DFT results

Task: estimate the r²SCAN+rVV10 result for BaSrCl4 (P-6) (species: H2O).
Answer: energy release (−ΔE) on reactive uptake of H₂O 0.87 eV per molecule and first-step gravimetric H₂O capacity 2.5 %